First-principles data

crystal  symmetry  system  functional  remark  result
SmZn  Pm-3m  (110) surface, ending in SmZn over SmZn  DFT (r2SCAN)  -  workfunction 3.3 eV
baddeleyite-type hafnia  -  Ta incorporated on the Hf sublattice paired with N incorporated on the O sublattice  hybrid DFT (HSE06)  -  binding energy (E_F = E_v + E_g/2, positive means attraction) 0.60 eV; binding energy (n-type limit, E_F = E_c, positive means attraction) -0.21 eV; binding energy (neutral defects, positive means attraction) 3.58 eV
Zn2SnGeP4 (101) surface  I-4  P-terminated, with Zn, P and Ge beneath, from the bulk band edges  hybrid DFT (HSE06)  -  VBM depth below vacuum 5.4 eV
monoclinic aluminium niobate  -  interstitial H  DD-RSH-CAM  -  ε(+/0) − E_v 4.86 eV; E_c − ε(+/0) 1.78 eV; ε(0/-) − E_v 6.05 eV; E_c − ε(0/-) 0.60 eV
Ho4NiGa12  Im-3m  (110) surface, ending in 2 Ga over Ho2Ga2 and, on the other side, ending in 2 Ga over Ho2NiGa2  DFT (r2SCAN)  -  surface energy γ̄ (mean of top and bottom surfaces) 1.19 J m⁻²; average isotropic surface stress (positive = tensile) 0.7 N/m
ordered In0.75Al0.25Sb  P-43m  Sb on the In site  r2SCAN+rVV10 with HSE06 band edges  further charges may be stable  number of singly occupied orbitals in the +2 charge state 0.00; number of singly occupied orbitals in the +1 charge state 1; number of singly occupied orbitals in the 0 charge state 0.00
Tb3ONSe2  C2/m  C on N's site  r2SCAN with HSE06 band edges  -  300 K emission peak width (FWHM) for capture of a VBM hole by the -1 charge state 0.40 eV
MgAl2S4  Pnma  Mg on Al's site, site 4a at 0 0 0  r2SCAN with HSE06 band edges  further charges may be stable  number of singly occupied orbitals in the 0 charge state 1; number of singly occupied orbitals in the -1 charge state 0.00
breyite (CaSiO3)  P-1  interstitial Ca  r2SCAN with HSE06 band edges  further charges may be stable  ε(2+/+) − E_v 4.85 eV; E_c − ε(2+/+) 1.74 eV; ε(+/0) − E_v 6.06 eV; E_c − ε(+/0) 0.53 eV
Mg2V4O9  C2/c  (10-1) surface, ending in half a plane of O over half a plane of O and O  DFT (r2SCAN)  -  sphere-integrated magnetisation of the outermost vanadium atoms 0.86 μB
4H-silicon carbide  P63mc  Si monovacancy paired with Ti incorporated on the Si sublattice  hybrid DFT (HSE06)  Ti_Si–v_Si(-4) may not be converged; Ti_Si–v_Si can rearrange into a lower defect; v_Si(-4) may not be converged; v_Si can rearrange into a lower defect  binding energy (n-type limit, E_F = E_c, positive means attraction) 0.50 eV
YCu2Ge2 (103) surface  I4/mmm  Cu-terminated, with Ge beneath  DFT (r2SCAN)  -  surface energy 1.1 J m⁻²
Ca2Al2O5  Fmmm  N on O's site, site 16n at 0.22 0 0.11  r2SCAN with HSE06 band edges  -  ε(+/0) − E_v 0.74 eV; E_c − ε(+/0) 4.42 eV; ε(0/-) − E_v 2.08 eV; E_c − ε(0/-) 3.08 eV
Sr2CaAg2Al7 (10-11) surface  R-3m  Al-terminated, with Sr beneath  DFT (r2SCAN)  -  workfunction 2.9 eV
alpha-aluminum oxide  R-3c  interstitial Cu paired with La incorporated on the Al sublattice  DFT (r2SCAN)  -  metastable ε(+/0) − E_v 6.32 eV
Ag4CdSi2S7  Cc  interstitial H, in the growth that favours it most  r2SCAN with HSE06 band edges  -  defect formation enthalpy with the Fermi energy at midgap 1.49 eV
SrAuIn  Pnma  neutral In vacancy, In-rich  DFT (r2SCAN)  -  ΔE_f 1.4 eV
SrSn2Se3 (101) surface  Immm  terminated by a half layer of SrSe, with SnSe beneath  r2SCAN+rVV10  -  mean in-plane tensile surface stress 0.1 N/m
LaY3O6  Ia-3  -  DFT (r2SCAN)  -  formation enthalpy -3.8 eV per atom
Cu2ZnGeS3Se  I-42m  random alloy  DFT (r2SCAN)  -  heat of mixing 5.8 meV atom⁻¹; mixing enthalpy interaction parameter 0.061 eV per shared site; ρ_calc 4.74 g/cm3; volume in excess of the Vegard's law prediction -0.1 %
KTlO2 (10-14) surface  R-3m  O-terminated, with KTl beneath  DFT (r2SCAN)  -  vertical relaxation of surface oxygen (negative towards the centre of the slab) -0.03 Å
cubic magnesium germanide  -  Ge monovacancy  r2SCAN with HSE06 band edges  further charges may be stable  ε(2+/+) − E_v 0.47 eV; E_c − ε(2+/+) 0.04 eV; ε(+/0) − E_v 0.50 eV; E_c − ε(+/0) 0.01 eV
Ce2CoIn8 (001) surface  P4/mmm  CeIn-terminated, with 2 In beneath  DFT (r2SCAN)  -  workfunction 3.2 eV
ZnPt3O6  Cmmm  neutral O monovacancy, 8p site at (0.21, 0.37, 0), oxygen-rich limit  DFT (r2SCAN)  -  ΔE_f 2.5 eV